InGaZnO4 in P2/m, Os on Ga's site, Ga and Zn ordered in rows, charge +2, spin 1/2, about Cs symmetry, nucleus: In with 6 O at 2.13 to 2.26 Å, 3.68 Å from the atom with the most spin, mean of 2 alike by PBEsol on HSE06 geometries (remark: the isotropic part lacks core polarization) → isotropic ¹¹⁵In hyperfine coupling a 7.08 MHz, axial ¹¹⁵In hyperfine coupling b (A∥ = a + 2b) 3.39 MHz
bixbyite In$_{2}$O$_{3}$ in No. 206, Ni-for-In substitution, charge 0, spin 1/2, on the In site with 6 O at a mean 2.18 Å, about Ci symmetry, nucleus: In with 6 O at 2.13 to 2.24 Å, 3.27 Å from the atom with the most spin, mean of 2 alike by DD-PBE0 on HSE06 geometries (remark: the isotropic part lacks core polarization) → isotropic ¹¹⁵In hyperfine coupling a 9.33 MHz, axial ¹¹⁵In hyperfine coupling b (A∥ = a + 2b) 0.47 MHz
wurtzite OZn, In-for-Zn substitution neighboring a Zn vacancy, charge 0, spin 1/2, about C1 symmetry, nucleus: In with 4 O at 1.98 to 2.16 Å, part of the defect, 4.56 Å from the atom with the most spin by DD-PBE0 on HSE06 geometries (remark: the isotropic part lacks core polarization) → isotropic ¹¹⁵In hyperfine coupling a -3.73 MHz, axial ¹¹⁵In hyperfine coupling b (A∥ = a + 2b) 0.13 MHz
zinc-blende InP, In vacancy, charge -2, spin 1/2, about C3v symmetry, nucleus: In with 4 P at 2.56 Å, 6.36 Å from the atom with the most spin, mean of 3 alike by r²SCAN on HSE06 geometries (remark: the isotropic part lacks core polarization; in a test radical the isotropic part was over 25% off the all-electron value) → isotropic ¹¹⁵In hyperfine coupling a 5.17 MHz, axial ¹¹⁵In hyperfine coupling b (A∥ = a + 2b) 3.40 MHz
diamond cubic Si in Fd-3m, In on Si's site next to Sn on Si's site, charge 0, spin 1/2, about C3v symmetry, nucleus: In with 3 Si at 2.51 Å and 1 Sn at 2.80 Å, part of the defect, 2.8 Å from the atom with the most spin by r²SCAN on HSE06 geometries (remark: the isotropic part lacks core polarization; in a test radical the isotropic part was over 25% off the all-electron value) → isotropic ¹¹⁵In hyperfine coupling a -87.5 MHz, axial ¹¹⁵In hyperfine coupling b (A∥ = a + 2b) 72.2 MHz